Simulation summary

Within G0W0 with the Wannier-Mott model (from r²SCAN), W3Te2Se4 (space group Cm) (remark: with the binding by the Wannier-Mott model) is found to have an energy of the lowest direct exciton by G0W0 and the Bethe-Salpeter equation of 1.64 eV. Within G0W0 with the Bethe-Salpeter equation (from r²SCAN), PbMg<sub>31</sub>Zn<sub>8</sub>O<sub>40</sub> (space group No. 87) is found to have an energy of the lowest direct exciton by G0W0 and the Bethe-Salpeter equation of 3.92 eV and a calculated binding energy of the exciton that the optical gap counts of 0.40 eV.